First-principles data

Ba4PdRh7Cd4 intermetallic [Cm, No. 8] / HSE06 hybrid DFT (remark: doubtful: it includes the strain energy of another functional's geometry) / mixing energy relative to BaPd2Cd and BaRh2Cd in the Pmmn structure 2.812 meV per atom